Computed values

Q: What does GAM give for ordered Mg0.25Cd0.75Se0.25Te0.75 (R3m, rhombohedral)?
A: The elastic stiffness coefficient c13 is 18.66 GPa, the elastic stiffness coefficient c33 is 54.69 GPa, the elastic stiffness coefficient c44 is 11.60 GPa, the Poisson's ratio (Hill) is 0.311, the polycrystalline longitudinal sound velocity is 3.196 km s⁻¹ and the transverse elastic wave velocity in the polycrystal is 1.674 km s⁻¹.

Q: What does vdW-DF give for YPd2Al (P63/mmc) (remark: doubtful: it includes the strain energy of another functional's geometry)?
A: The ΔHf is -0.9 eV per atom.